Calculated properties

zinc-blende Si0.5Ge0.5, H_i center, an ordered alloy, charge 0, spin 1/2, about C3v symmetry, nucleus: Ge with 4 Si at 2.41 to 2.75 Å, with the most spin / DD-PBE0 on HSE06 geometries (remark: this charge is never the stable one; probably depends on the cell's size; sensitive to the k-mesh; the isotropic part lacks core polarization) / isotropic ⁷³Ge hyperfine coupling a: -37.5 MHz / axial ⁷³Ge hyperfine coupling b (A∥ = a + 2b): -6.91 MHz